Calculated properties

Crystal  System  Functional  Remark  Intrinsic coercive field from the path's steepest slope (forward) [MV/cm]  Intrinsic coercive field from the path's steepest slope (backward) [MV/cm]
wurtzite Al0.75Sc0.25N doped with Si (6.25% of cation sites), charge-compensated by cation vacancies (2.08% of cation sites)  +2% biaxially strained (0001) film, disorder represented by a single Al32Sc12Si3N48 SQS, concerted polarization flip through the flat-layered hexagonal structure  DFT (PBEsol)  the same calculation in r2SCAN+rVV10 missed its lab check; real films switch at far lower fields  15.3  15.7
Pca2₁ Hf0.5Zr0.5O2 with 6.25% Er on cation sites, compensated by vacancies on 1.56% of O sites  film orientation (001), biaxial strain +2%, one Hf15Zr15Er2O63 SQS, switching path: uniform, polar ↔ spacer layer swap  r²SCAN+rVV10  this method missed its lab check; the path passes a structure below both polar states; probably an upper bound; real films switch at far lower fields  21.8  17.9
O-deficient orthorhombic Pca2_1 ZrO2 with uncompensated vacancies on 1.56% of the O sites  (111) orientation, +2% equibiaxial strain, Zr32O63 simulation cell, homogeneous P reversal via Pbcm, O traversing the metal-ion planes  r2SCAN meta-GGA  the same calculation in r2SCAN+rVV10 missed its lab check; real films switch at far lower fields  14.9  15.0
Ca/O co-substituted wurtzite Al0.75Sc0.25N (4.17% of cation sites Ca, 4.17% of anion sites O)  no applied stress, one quasirandom Al34Sc12Ca2N46O2 supercell, single-domain homogeneous reversal by way of the h-BN-type structure  r2SCAN meta-GGA  the same calculation in r2SCAN+rVV10 missed its lab check; real films switch at far lower fields  17.6  17.1
magnesium- and silicon-codoped wurtzite AlN, with 16.7% and 16.7% of cation sites occupied, respectively  -3% biaxially strained (0001) film, disorder represented by a single Al32Mg8Si8N48 SQS, concerted polarization flip through the flat-layered hexagonal structure  DFT (PBEsol)  the same calculation in r2SCAN+rVV10 missed its lab check; real films switch at far lower fields  49.6  50.7
wurtzite AlN with In on 8.33% of the cation sites and Lu on 8.33% of the cation sites  stress-free, one quasi-random Al40In4Lu4N48 cell, uniform polarization reversal through the layered hexagonal structure  r2SCAN meta-GGA  the same calculation in r2SCAN+rVV10 missed its lab check; real films switch at far lower fields  32.1  31.3
Pca2₁ Hf0.75Zr0.25O2 with 3.12% Ti on the cation sites  unstressed, one Hf23Zr8TiO64 SQS, uniform polarization inversion, SA-type oxygen displacement across the cation planes, Pbcm structure on the path  r²SCAN+rVV10  this method missed its lab check; real films switch at far lower fields  15.8  15.9
Pca2₁ HfO2 with 6.25% Y on cation sites, compensated by vacancies on 1.56% of O sites  (111) epitaxial film, biaxial strain of 0%, alloy modelled by one Hf30Y2O63 SQS, spatially uniform switching via a tetragonal structure  DFT (PBEsol)  the same calculation in r2SCAN+rVV10 missed its lab check; real films switch at far lower fields  14.1  12.8
Pca2₁ HfO2 with 6.25% Na on cation sites, compensated by vacancies on 4.69% of O sites  unstressed, one Hf30Na2O61 SQS, uniform polarization inversion, SA-type oxygen displacement across the cation planes, Pbcm structure on the path  DFT (PBEsol)  the same calculation in r2SCAN+rVV10 missed its lab check; real films switch at far lower fields  22.7  19.4
cation-codoped polar orthorhombic ZrO2 containing Ba (3.12% of cation sites) and Mo (3.12% of cation sites)  stress-free boundary conditions, one quasirandom Zr30BaMoO64 simulation cell, whole-cell polarization switching that swaps polar and spacer layers  DFT-LDA  the same calculation in r2SCAN+rVV10 missed its lab check; real films switch at far lower fields  8.2  8.6
Pca2₁ ZrO2 with 3.12% Be on cation sites, compensated by vacancies on 1.56% of O sites  film orientation (111), biaxial strain 0%, one Zr31BeO63 SQS, switching path: uniform, polar ↔ spacer layer swap  r²SCAN+rVV10  this method missed its lab check; real films switch at far lower fields  7.6  8.5
Pca2₁ ZrO2 with 6.25% Lu on cation sites, compensated by vacancies on 1.56% of O sites  film orientation (111), biaxial strain -2%, one Zr30Lu2O63 SQS, switching path: uniform, polar ↔ spacer layer swap  r2SCAN meta-GGA  the same calculation in r2SCAN+rVV10 missed its lab check; real films switch at far lower fields  7.2  4.8
wurtzite AlN with Sr on 12.5% of the cation sites and Ge on 12.5% of the cation sites  stress-free, one quasi-random Al36Sr6Ge6N48 cell, uniform polarization reversal through the layered hexagonal structure  r²SCAN+rVV10  this method missed its lab check; real films switch at far lower fields  41.9  39.1
Pca2₁ HfO2 with 6.25% Sc on cation sites, compensated by vacancies on 1.56% of O sites  film orientation (111), biaxial strain -3%, one Hf30Sc2O63 SQS, switching path: uniform, polar ↔ spacer layer swap  DFT (PBEsol)  the same calculation in r2SCAN+rVV10 missed its lab check; real films switch at far lower fields  12.9  9.4
Pca2₁ Hf0.25Zr0.75O2 with 3.12% Ti on the cation sites  unstressed, one Zr24Hf7TiO64 SQS, uniform polarization inversion, SA-type oxygen displacement across the cation planes, Pbcm structure on the path  DFT-LDA  the same calculation in r2SCAN+rVV10 missed its lab check; real films switch at far lower fields  14.7  14.7
cation-codoped polar orthorhombic HfO2 containing Al (6.25% of cation sites) and Ta (6.25% of cation sites)  film orientation (001), biaxial strain -2%, one Hf28Al2Ta2O64 SQS, switching path: uniform, via Pbcm, oxygen through the cation planes  r²SCAN+rVV10  this method missed its lab check; real films switch at far lower fields  16.4  15.2